Calculated properties

| compound | system | functional | remark | shortest adsorbate–surface I–Ta distance [Å] |
|---|---|---|---|---|
| HI adsorbate on a distorted, bare cubic TaN(100) slab | associative (non-dissociative) adsorption at 0.65 nm⁻² | vdW-DF2 | the thin slab distorts; the surface is metastable, as it has a lower form; at best metastable, as a reacted form is lower in r2SCAN+rVV10 | 3.25 |